First-principles data

1. first transition state in the aqueous cleavage of the In-N bond of [In(OH)3-NH2]⁻ (a cluster model of InN in an alkali) by HF, 3 further explicit waters, etchant at 1 mol/L, a path on which the metal first binds the new group; at this point: In-F forms: ωB97M-V/SMD//B3LYP-D4 WBI(In–F, forming) 0.12